DFT results

## orthorhombic BaAgScTe₃ (space group Cmcm)
r2SCAN meta-GGA results
magnetization M: 0.0 μ_B/atom

## rhombohedral Sc₂NS (space group R3̄m)
r2SCAN meta-GGA results
magnetization M: 0.0 μ_B/atom

## A15 Cr₃Ge
r2SCAN meta-GGA results
magnetization M: 0.0 μ_B/atom

## trigonal ordered Mg₀.₅Zn₀.₅Te₀.₅Se₀.₅ (space group P3m1)
HSE06 hybrid DFT results
magnetization M: 0.0 μ_B/atom

## monoclinic CuInMo₂O₈ (space group C2/c)
r2SCAN meta-GGA results
magnetization M: 0.0 μ_B/atom

## Ag8MnAl7Te16 (space group I-4)
HSEsol results
magnetization M: 0.1 μ_B/atom

## triclinic Cd₃₁Be₈RuTe₄₀ (space group P1)
r2SCAN+rVV10 results
magnetization M: 0.0 μ_B/atom

## orthorhombic Sr₂ZnO₃ (space group Cmc2₁)
HSE06 hybrid DFT results
magnetization M: 0.0 μ_B/atom

## cubic Ho₃TlN (space group Pm3̄m)
r2SCAN meta-GGA results
remark: 4f moments left out
magnetization M: 0.0 μ_B/atom

## pyrite-type PdSb₂
r2SCAN+rVV10 results
magnetization M: 0.0 μ_B/atom

## orthorhombic KClO₄
r2SCAN meta-GGA results
magnetization M: 0.0 μ_B/atom

## orthorhombic KAg₂TaSe₄ (space group Ama2)
r2SCAN+rVV10 results
magnetization M: 0.0 μ_B/atom

## Ti6C2N (space group P42/mnm)
r2SCAN meta-GGA results
magnetization M: 0.0 μ_B/atom

## TaW3BeB3 (space group Pmm2)
r2SCAN meta-GGA results
magnetization M: 0.0 μ_B/atom

## orthorhombic Zr₃CuO (space group Cmcm)
r2SCAN meta-GGA results
magnetization M: 0.0 μ_B/atom

## SrMg4Ag2 (space group P42/mnm)
r2SCAN meta-GGA results
magnetization M: 0.0 μ_B/atom